Simulation summary

## adsorbate-free GaSb(110), etch step CH3F(g) → CH3 (on 1 Sb) + F (on 1 Ga) (CH3F breaking its C-F bond), computational cell spanning 1.58 nm² in the surface plane
HSE06-D3(BJ)//r2SCAN+rVV10 results
remark: its k-points omit Γ, so the gap may be too wide
theoretical band gap of the thin slab before the reaction step, including surface states: 1.67 eV
highest occupied level of the slab relative to the vacuum level before reaction: -5.24 eV
pre-reaction lowest unoccupied energy level of the slab with respect to vacuum: -3.57 eV
theoretical electronic band gap of the thin slab in the transition structure, with surface states included: 1.65 eV
theoretical post-reaction thin-slab bandgap (products adsorbed, surface states included): 1.60 eV

## a-InGaZnO (In:Ga:Zn = 5:1:3), In atom (neighbours O at 2.13, 2.18, 2.19, 2.20 and 2.60 Å; nearest metal Zn at 3.06 Å; 2.04 Å from the defect) with the most spin in its sphere at an O vacancy with one H 2.4 Å away (charge 0; as H on metal; the missing O was bonded to 2 In, 1 Ga and 1 Zn; the metals nearest to the vacant site are In at 2.0 Å, In at 2.0 Å, In at 2.6 Å, In at 3.3 Å and Ga at 3.5 Å)
r²SCAN results
remark: a learned potential made the glass; the structure isn't a minimum in HSE06; it may ionize in a larger cell; this form is never the stable one in HSE06
s contribution to the local spin moment in the PAW sphere: 0.090 electrons
p-projected spin density integrated over the atomic PAW sphere: 0.043 electrons
on-site d spin population (PAW sphere): 0.006 electrons

## bare tetragonal SrTiO3(001), SrO-ended, ordered monolayer of the sulfonic acid C18H38O3S (R-SO3H → RSO3* + H*, R = octadecyl, H* on a surface anion), 3.3 molecules per nm², 1 per cell
r2SCAN+rVV10 on rev-vdW-DF2 geometries results
remark: this kind of calculation missed its lab check; such changes were mostly too negative
work function shift ΔΦ on coating (vacuum-level step, excluding band bending): 1.34 eV

## cubic Y2O3 (Ia-3), O_i, M_tot = 1 μ_B at q = -1, M_tot = 0 μ_B at q = -2
r²SCAN results
remark: one charge is never the lowest (negative U); from an extrapolated curve; such barriers missed their lab check, and real ones can be far lower
activation barrier for capture of an electron at charge -1, Marcus model: 1.29 eV